First-principles data

Crystal	Symmetry	Functional	Remark	Energy of mixing from NbMo5 and TaMo5 in the Cmmm structure [meV/atom]
TaNbMo10	C2/m	MS-B86bl	doubtful: it includes the strain energy of another functional's geometry	0.077